When HfO₂ in the tetragonal P42/nmc structure with In replacing 18.8% of the cations, charge-balanced by vacancies on 4.69% of the O sites (stress-free, one quasi-random Hf26In6O61 cell) is calculated with DFT-HSE06 (remark: not checked against measurements; the tetragonal cell is distorted, and is tetragonal only on average), the average ion-clamped dielectric constant ε∞ is 4.36.
We ran DFT-HSE06 on tetragonal (P42/nmc) ZrO2 with Co on 3.12% of the cation sites and compensating vacancies on 1.56% of the O sites (stress-free, one quasi-random Zr31CoO63 cell) (remark: not checked against measurements) and found that its average ion-clamped dielectric constant ε∞ is 4.70.
We ran DFT (LDA) on vacancy-compensated Sr-doped ZrO₂ (monoclinic, P21/c) with 9.38% Sr on cation sites and 4.69% vacancies on O sites (stress-free, one quasi-random Zr29Sr3O61 cell) (remark: not checked against measurements) and found that its average ion-clamped dielectric constant ε∞ is 5.06.
When tetragonal HfO₂:Ce (P42/nmc, Ce at 12.5% of cations) (clamped to the polar phase's (111) plane at -2% biaxial strain, in its own lowest orientation, one quasi-random Hf28Ce4O64 cell) is calculated with DFT-r2SCAN (remark: not checked against measurements; the tetragonal cell is distorted, and is tetragonal only on average), the average ion-clamped dielectric constant ε∞ is 4.92.
When polar orthorhombic Hf₀.₅Zr₀.₅O₂ (space group Pca2_1) with 6.25% of the cations replaced by Nb and 3.12% of the anions replaced by N (stress-free, one quasi-random Hf15Zr15Nb2O62N2 cell) is calculated with DFT-PBEsol (remark: not checked against measurements), the average ion-clamped dielectric constant ε∞ is 5.57.
We ran DFT-PBEsol on ZrO₂ in the tetragonal P42/nmc structure with Ga replacing 6.25% of the cations, charge-balanced by vacancies on 1.56% of the O sites (clamped to the polar phase's (001) plane at 0% biaxial strain, in its own lowest orientation, one quasi-random Zr30Ga2O63 cell) (remark: not checked against measurements) and found that its average ion-clamped dielectric constant ε∞ is 5.45.
We ran DFT-HSE06 on the polar Pca2₁ phase of HfO₂ with 6.25 cat.% Gd and compensating vacancies on 1.56% of O sites (stress-free, one quasi-random Hf30Gd2O63 cell) (remark: not checked against measurements) and found that its average ion-clamped dielectric constant ε∞ is 4.37.
When Hf₀.₂₅Zr₀.₇₅O₂ in the tetragonal P42/nmc structure with Ba replacing 6.25% of the cations, charge-balanced by vacancies on 3.12% of the O sites (stress-free, one quasi-random Zr23Hf7Ba2O62 cell) is calculated with DFT-HSE06 (remark: not checked against measurements; the tetragonal cell is distorted, and is tetragonal only on average), the average ion-clamped dielectric constant ε∞ is 4.58.
When monoclinic (P21/c) ZrO2 with Ge on 12.5% of the cation sites, with the dopants clustered on neighbouring sites (stress-free, Zr28Ge4O64 cell) is calculated with r2SCAN+rVV10 (remark: not checked against measurements; the monoclinic phase is strongly distorted), the average ion-clamped dielectric constant ε∞ is 4.82.
We ran DFT-r2SCAN on m-phase HfO₂ (P21/c) with a tin content of 18.8% of all cations (stress-free, one quasi-random Hf26Sn6O64 cell) (remark: not checked against measurements) and found that its average ion-clamped dielectric constant ε∞ is 4.51.
When ZrO₂:La,Mo (6.25 and 3.12 cat%, respectively) in the monoclinic P21/c phase (stress-free, one quasi-random Zr29La2MoO64 cell) is calculated with DFT-PBEsol (remark: not checked against measurements), the average ion-clamped dielectric constant ε∞ is 5.42.
When vacancy-compensated Cd-doped HfO₂ (monoclinic, P21/c) with 3.12% Cd on cation sites and 1.56% vacancies on O sites (stress-free, one quasi-random Hf31CdO63 cell) is calculated with DFT-HSE06 (remark: not checked against measurements), the average ion-clamped dielectric constant ε∞ is 4.23.